Calculated properties

crystal, space group, system, functional, average DOS within approximately ±0.4 eV of the Fermi level [states/eV per atom], spin polarization near the Fermi level [%], total magnetization of the cell [μB], highest spin magnetic moment among all atomic sites [μB]
monoclinic Fe3Pt5, No. 10, "point defect Al(Fe) (next to 2 Fe and 10 Pt), 1 in 12", DFT-r2SCAN, 0.598, 1.56, 4.168, 3.501